DFT results

We ran r2SCAN on HSE06 geometries on interstitial B in diamond cubic Si (Fd-3m) (charge 0, spin 1/2, about Cs symmetry, nucleus: Si with 4 Si at 2.32 to 2.35 Å, 6.67 Å from the atom with the most spin) (remark: this charge is never the stable one) and found that its N↑ − N↓ in the atom's Voronoi cell is 0.020 electrons.